Calculated properties

According to r2SCAN+rVV10, a surface W atom (bonded to H and 10 W, and to N and C of the adsorbate; 0.2 Å above the adsorbate-free surface's top heavy atom; one of 2 alike) beside reacted Ti(NMe2)4 (split into C8H23N4Ti (on W) and H (on W)) on clean W(110) (adsorbed at a surface density of 0.88 × 10¹⁴ per cm²) (remark: other products may be lower) has a tungsten–hydrogen bond length of 1.90 angstrom, a d_min(W–W) of 2.68 angstrom, a largest bonded W–W distance of 3.33 angstrom, a d(W–N_ads) of 2.21 angstrom and a d(W–C_ads) of 2.27 angstrom.